Ca2NiGaO5 (Ima2) by r²SCAN => highest magnetic moment on any atom 1.01 μB, magnetization 0.11 T, abs((N_↑ − N_↓)/(N_↑ + N_↓)) at EF 100 %, energy of the lowest non-ferromagnetic order relative to the ferromagnetic state 17 meV per magnetic atom
AgGa3As2Se2 (P-4m2) by AMSET without the carriers' screening of phonons (r2SCAN's bands fitted to HSE06's, with spin-orbit coupling) => electron mobility at 600 K (AMSET) 564 cm2/V·s, S (AMSET, ne = 10¹⁹ cm⁻³, T = 600 K) -120 uV/K, second-best-axis μn at 600 K computed with AMSET 618 cm2/V·s, electron POP scattering rate at 600 K (undoped crystal) 28.4 per ps, fraction of electron scattering due to polar phonons in the pure crystal at 600 K 95 %, thermoelectric power factor (PF) anisotropy ratio, best/worst axis, with electron doping optimised for the best axis (AMSET, T = 600 K) 1.3
Y3SbO7 (Cmcm) by HSE => calculated smallest direct gap 5.13 eV
MgGa2SiN4 (I-42m) by r²SCAN => κ_lat along the highest-conductivity axis (T = 300 K, r²SCAN) 88.99 W/m-K
Cd2Ge7O16 (P-4b2) by HSE (remark: without LO-TO splitting) => top zone-centre optical mode 901 cm^-1
Zn5SeS4 (I-4), pair: S Se by PET-MAD, in a cluster expansion on structures that the potential relaxed and DFT didn't => critical temperature for disordering predicted by a machine-learned interatomic potential's cluster expansion 40 K, complete disordering temperature (MLIP-based cluster expansion) 40 K, proportion of antisites at 1000 K predicted by a cluster expansion of machine learning interatomic potential energies 80 %, E_ord (MLIP-CE) 1 meV per atom
CdAs2 (P63/mmc) by optB86b-vdW => density 6.49 g/cc, energy above the convex hull of competing phases 137 meV per atom, DOS at the Fermi level 0.40 per eV per atom [measured: CdAs2 (tetragonal, I4122): density = 5.88 g/cm³]
MgZn4Se5 (P3m1) by strained cells' stresses (r2SCAN+rVV10) => AMSET input longitudinal modulus 97 GPa